[HSE06 on r2SCAN geometries] glassy InGaZnO4, O atom (bonded to 1 In, 1 Ga and 2 Zn at 1.92 to 2.13 Å), quenched structure 7, no defects (remark: such values missed their lab check; a learned potential made the glass): C_Q (e²qQ/h) of ¹⁷O = 1.69 MHz